Formula & System & Theory & Remark & Result \\
\hline
CH3CHC adsorption on Ru/Si-terminated CsCl-type RuSi(110) & - & optB88-vdW//rev-vdW-DF2 & the same calculation in rev-vdW-DF2 missed its lab check & formation energy (against CH4(g) and H2(g)) 2.67 eV \\
O interstitial in amorphous In-Ga-Zn-O (In:Ga:Zn = 1:3:2) & site with a peroxide configuration at q = 0, O–Ga and O–In bonds of 1.89 and 2.13 Å on one O and 1.93 and 2.55 Å on the other, respectively, E_F at the CBM, referenced to ½O2 & HSE & a learned potential made the glass; not checked against measurements, and a related check on crystals missed; one site in one model & formation energy (charge 0) 1.10 eV; formation energy (charge -2) -1.34 eV \\
Rh(C2H4)Cp adsorbed on Al/Rh-terminated RhAl(110) & - & rev-vdW-DF2 & this method missed its lab check & formation energy (against Rh(s), CH4(g) and H2(g)) 6.81 eV \\
Al(CH3)Cl adsorbed on Al/Sc-terminated Al3Sc(111) & - & rev-vdW-DF2 & this method missed its lab check & formation energy (against Al(s), CH4(g), HCl(g) and H2(g)) -1.71 eV \\
AlH(N(CH3)3) adsorbed on W(110) & - & r2SCAN+rVV10//rev-vdW-DF2 & the same calculation in rev-vdW-DF2 missed its lab check & formation energy (against Al(s), CH4(g), NH3(g) and H2(g)) -0.14 eV \\
CH adsorbed on the Rh(111) surface precovered with 2.0 × 10^14 CN/cm² & A = 1.01 nm² & RPBE//rev-vdW-DF2 & the same calculation in rev-vdW-DF2 missed its lab check on clean surfaces & formation energy (against CH4(g) and H2(g)) 1.03 eV; change in adsorption energy from the clean surface (positive if weaker) 0.01 eV \\
nitrogen substituting for oxygen in amorphous InGaZnO4 & at an O site originally bonded to Ga at 1.93 Å, Zn at 1.95 Å, Ga at 1.97 Å, Fermi level at the conduction band minimum, against ½N2 and ½O2 & HSE & a learned potential made the glass; not checked against measurements, and a related check on crystals missed; one site in one model; includes a lasting rearrangement of the glass & formation energy (charge +1) 5.37 eV \\
SiH3 adsorbed on the Co/Si termination of CoSi(100) & - & optB88-vdW//rev-vdW-DF2 & the same calculation in rev-vdW-DF2 missed its lab check & formation energy (against SiH4(g) and H2(g)) -1.03 eV \\
N-doped amorphous In-Ga-O (one N_O, In:Ga = 1:1) & O site, d(O–Ga) = 1.82, 2.01 Å and d(O–In) = 2.16, 2.20 Å in the defect-free cell, E_F = E_CBM, chemical potentials from ½N2 and ½O2 & HISS & a learned potential made the glass; not checked against measurements, and a related check on crystals missed; one site in one model & formation energy (charge +1) 4.93 eV \\
interstitial H near the interface of amorphous HfO2 on amorphous InGa3Zn2O8 & 4.9 Å into the amorphous InGa3Zn2O8 from interface 1, bonded to 1 O at charge +1, bonded to 1 Ga + 1 Zn at charge -1, Fermi level at the VBM of amorphous InGa3Zn2O8, against H2 molecules & HISS & one site in one model; not checked against measurements & formation energy (charge -1) 4.54 eV \\
Mo(ads) as an atomic adsorbate on Si-terminated Mo5Si3(110) & - & rev-vdW-DF2 & this method missed its lab check & formation energy (against Mo(s)) 1.62 eV \\
F-doped amorphous In-Zn-O (one F_O, In:Zn = 1:2) & n-type limit (E_F at the CBM), chemical potentials set by ½F2 and ½O2, original first shell of the O site: Zn at 1.88 Å, In at 2.03 and 2.05 Å & HSE & a learned potential made the glass; not checked against measurements; one site in one model & formation energy (charge +1) -0.87 eV; formation energy (charge -1) 0.02 eV \\